| formula | symmetry | functional | a-axis length [angstrom] | lattice parameter c [angstrom] |
|---|---|---|---|---|
| Ca2Au2PSb | P3m1 | r2SCAN meta-GGA | 4.475 | 8.050 |